Calculated properties

HSE06 predicts that a (001) slab of trirutile CoO6Sb2 (outermost layer CoO2, subsurface SbO2, from the bulk band edges) has a VBM depth below vacuum of 6.8 eV.

r2SCAN predicts that a (31-1) slab of Ba2MoO6Sr in C2/m, no. 12 (outermost layer O, subsurface O and O, from the bulk band edges) has a VBM depth below vacuum of 5.7 eV.

r2SCAN predicts that the (101) surface of RbAuO in I4/mmm (ending in half a plane of Rb over O, from the bulk band edges) has a VBM depth below vacuum of 2.7 eV.

HSE06 predicts that a (11-1) slab of ordered CuGaSe1.5S0.5 in C2, no. 5 (outermost layer Cu, subsurface GaSe2, from the bulk band edges) has a VBM depth below vacuum of 5.7 eV.

r2SCAN+rVV10 gives a (011) slab of S2Sc2Te in Immm, no. 71 (outermost layer S, subsurface Sc, from the bulk band edges) a VBM depth below vacuum of 5.6 eV.

r2SCAN+U gives the (001) surface of CaFeO2Cl in C2/m (ending in Cl over Ca, from the bulk band edges) a VBM depth below vacuum of 6.2 eV.

HSE06 gives a (10-1) slab of HfMgO6Y2 in P2_1/c, no. 14 (outermost layer 2 O, subsurface O, from the bulk band edges) a VBM depth below vacuum of 7.0 eV.

HSE06 predicts that a (001) slab of perovskite FeO3Y (outermost layer O, subsurface 2 O and Y, from the bulk band edges) has a VBM depth below vacuum of 6.1 eV.

r2SCAN gives the (110) surface of MgGa2SnN4 in I-42m (ending in MgSnN2 over Ga2N2, from the bulk band edges) a VBM depth below vacuum of 5.2 eV.

HSE06 gives a (0001) slab of F6IrNi in P-31c, no. 163 (outermost layer 3 F, subsurface Ir, from the bulk band edges) a VBM depth below vacuum of 9.9 eV.

HSE06 predicts that a (111) slab of rock-salt PbTe in Fm-3m, no. 225 (outermost layer half a plane of Te, subsurface Pb, from the bulk band edges) has a VBM depth below vacuum of 5.3 eV. Experiment gives PbTe (Fm-3m) an ionisation energy of 5 eV (photoemission threshold).

r2SCAN+U gives a (110) slab of BaNiO4Pd in Imma, no. 74 (outermost layer half a plane of Ba, subsurface 2 O, from the bulk band edges) a VBM depth below vacuum of 3.4 eV.

r2SCAN predicts that a (010) slab of CuKNpS3 in Cmcm, no. 63 (outermost layer K, subsurface 2 S, from the bulk band edges) has a VBM depth below vacuum of 3.1 eV.

r2SCAN predicts that a (010) slab of La2S5Sn in Pbam, no. 55 (outermost layer S, subsurface La, from the bulk band edges) has a VBM depth below vacuum of 4.3 eV.

HSE06 gives a (101) slab of ordered CuGa0.5Al0.5Te2 in I-42m, no. 121 (outermost layer half a plane of Ga, subsurface Te, from the bulk band edges) a VBM depth below vacuum of 5.4 eV.

r2SCAN gives a (110) slab of AlCuSSe in Cc, no. 9 (outermost layer Cu, subsurface Se, from the bulk band edges) a VBM depth below vacuum of 5.2 eV.